DFT results

| compound | symmetry | case | theory | remark | result |
|---|---|---|---|---|---|
| NiSi | Pnma, no. 62 | substitutional W impurity at the Ni site (WNi), rich limits set by the pure elements or spontaneous vacancies, ignoring other compounds | RPBE on r²SCAN geometries | not checked against measurements | solution energy (Ni-rich, W from bulk W) 1.81 eV; solution energy (Si-rich, W from bulk W) 0.89 eV |
| the aqueous cleavage of the Si-O bond of Si(OSiH3)2(OH)-OSiH3 (a cluster model of SiO2) by HCl | - | 3 further explicit waters, etchant at 1 mol/L, its parts already together, direct path with no adduct | LC-ωPBE-D3(BJ)/SMD//B3LYP-D4 | this method missed its lab check | Gibbs energy of the reactant complex relative to the separated reactants (25 °C) 22.2 kJ/mol; Gibbs energy of the transition state relative to the separated reactants (Si-Cl forms, Si-O breaks and 2 H transfers, 25 °C) 89.5 kJ/mol; Gibbs energy of the product complex relative to the separated reactants (25 °C) 58.0 kJ/mol |
| amorphous In-Ga-Zn oxide (In:Ga:Zn = 4:2:3) | - | O atom (bonded to 2 Ga and 2 Zn; 2.99 Å from the defect) at an O vacancy holding one H (charge +1; as H on metal; the missing O was bonded to 1 In, 1 Ga and 2 Zn; nearest metals Zn at 1.9 Å, Zn at 2.0 Å, Ga at 2.9 Å, Ga at 3.0 Å and In at 3.7 Å) | DFT (r2SCAN) | not checked against measurements; a learned potential made the glass; includes a lasting rearrangement of the glass; without the cell's charged background, about 0.2 eV higher per unit of positive charge; with the core hole its sign may differ | initial-state O 1s binding-energy shift (relative to its element's mean in the defect-free film) 0.93 eV; initial-state O 1s binding-energy shift (relative to the same atom without the defect) 0.14 eV |
| InGaZnO₄ | P2/m, no. 10 | substitutional Se impurity at the O site (SeO), with its cations ordered, on the O site with 2 Ga + 2 Zn neighbours at a mean 2.03 Å, net spin 1 μB at charge +3 and 0 μB at charge +2, in a metastable form at charge +3 | DD-r²SCAN | one charge is never the lowest (negative U) | transition level above valence band (+3/+2) 0.42 eV; transition level below conduction band (+3/+2) 3.66 eV |
| unsupported w-AlN(112̄0) film (P6_3mc, 10 cation layers) | - | with 3 H2O taken up on each face per 27 Å² cell | r²SCAN on r²SCAN+rVV10 geometries | not checked against measurements; sensitive to the arrangement of H | magnitude of the difference between its faces' vacuum levels 0.00 eV |
| GaAs | - | substitutional Ag impurity at the Ga site (AgGa), charge -2 | DFT-PBEsol | - | distance from Ag to As (the 4 nearest As) 2.48 Å; stretching force constant between Ag and As (the 4 nearest As) 5.4 eV/Å² |
| amorphous In-Ga-Zn oxide (In:Ga:Zn = 10:1:1) | - | Zn atom (neighbours O at 1.95, 2.01 and 2.03 Å; H at 1.61 Å; nearest metal Ga at 2.91 Å; 1.61 Å from the defect) at an O vacancy holding two H (charge 0; as two H on metals; the missing O was bonded to 2 In, 1 Ga and 1 Zn; nearest metals Ga at 2.2 Å, Zn at 2.2 Å, In at 2.2 Å, In at 2.3 Å and In at 3.6 Å) | LAK on r²SCAN geometries | such values missed their lab check; a learned potential made the glass | quadrupole coupling C_Q of ⁶⁷Zn -16.9 MHz; field-gradient asymmetry η 0.83 |
| NiAl | Pm-3m | free-standing 0.72 nm thick (100) film, 5 atomic layers, both faces Al-terminated, with 6.1 Cl atoms/nm² adsorbed in an ordered layer on the top face, 300 K, current along [010] | PBEsol on rescaled r²SCAN geometries | not checked against measurements; for the clean film: a slightly lower magnetic state may exist | ratio to the clean film's ballistic conductance (along the same crystal direction) 0.640 |
| alpha-Al2O3 | R-3c | F on O's site, charge 0, spin 1/2, about C2 symmetry, nucleus: O with 4 Al at 1.86 to 1.99 Å, 1.89 Å from the atom with the most spin, mean of 2 alike | PBEsol on HSE06 geometries | this charge is never the stable one | isotropic ¹⁷O hyperfine coupling a -47.8 MHz; axial ¹⁷O hyperfine coupling b (A∥ = a + 2b) -1.63 MHz; quadrupole coupling eQVzz/h of ¹⁷O 2.28 MHz; net spin on the atom (in its Voronoi cell) 0.019 electrons |
| gaseous V(OiPr)2 | - | name: diisopropoxovanadium | ωB97M-V//ωB97X-D3(BJ) | - | V 4s share of the extra electron's orbital in the relaxed anion 58 %; V 3d share of the extra electron's orbital in the relaxed anion 29 %; share of the extra electron's orbital in the relaxed anion that lies outside the free atoms' occupied shells 10 %; root-mean-square radius of the extra electron's orbital in the relaxed anion 2.5 Å |
| the reaction CH3NCH* → CH3N* + CH* on Si-terminated NbSi2(10-12) | - | - | RPBE//rev-vdW-DF2 | - | activation barrier from the adsorbed reactant 0.73 eV |
| amorphous In-Ga-Zn oxide (In:Ga:Zn = 2:1:1) | - | In atom (bonded to 5 O; 3.18 Å from the defect) at interstitial H (charge -1; as a hydroxyl; nearest metals Zn at 2.3 Å, In at 2.6 Å, In at 2.7 Å, In at 3.0 Å and In at 3.0 Å) | DFT (r2SCAN) | such values missed their lab check, which had only other elements; a learned potential made the glass; it may ionize in a larger cell; metals trap two of the electrons, and in HSE06 such forms are almost never as stable as charge +1 | quadrupole coupling C_Q of ¹¹⁵In 226 MHz; field-gradient asymmetry η 0.58 |
| 4H-SiC(0001), with one H on each top Si atom | - | reaction Si-H* + Si2Cl6 → Si-Si(SiCl3)Cl2* + HCl (ligand exchange on a hydrogen-ended surface; SiCl3 = trichlorosilyl), 0.98 nm² cell | transition-state theory on rev-vdW-DF2//r²SCAN+rVV10 | not checked against measurements; on the hexagonally stacked one of this polytype's two terraces | log10 of the rate constant of crossing the barrier in s⁻¹ (from the adsorbed state, 300 °C) -14.7; log10 of the rate constant of crossing the barrier in s⁻¹ (from the adsorbed state, 400 °C) -10.6 |
| clean RuAl(110) | - | surface Ru atom (bonded to 6 Al and 4 Ru, and to Cl of the adsorbate; 0.1 Å above the adsorbate-free surface's top heavy atom) beside reacted HCl (split into Cl (on Al and Ru) and H (on Ru)), coverage 1.00 per nm² | RPBE ΔSCF on r²SCAN+rVV10 geometries | its lab check passed, but had no case like this; other products may be lower | core-level Ru 3d5/2 binding-energy shift (relative to the substrate's own line) -0.01 eV |
| amorphous AlF3 | - | ligand transfer F* + SiHCl(CH3)2 → Cl* + SiHF(CH3)2, which hands Cl to a top Al atom (originally bonded to 5 F), 1.39 nm² cell | RPBE//r²SCAN+rVV10 | r2SCAN+rVV10 missed its lab check on barriers; a higher saddle may lie on the way; one site of one small amorphous model; the barrier may be largely the molecule's release from another site | activation barrier (from the adsorbed state) 1.14 eV; transition-state energy (relative to the separated reactants) 0.94 eV; reverse barrier (from the adsorbed products) 0.64 eV |
| a-Si:H with 10 at.% H (H₁₂Si₁₀₈ model) | - | one Ne atom, at one cell's bottleneck, in a ring of 9 Si atoms, centred 2.25 Å from the nearest atom of the undisturbed glass, closest contact Ne to Si 2.47 Å, at the transition state | r²SCAN+rVV10 | a learned potential made the glass | harmonic wavenumber of the guest with the glass held still (highest mode) 350 cm-1; harmonic wavenumber of the guest with the glass held still (2nd highest mode) 330 cm-1 |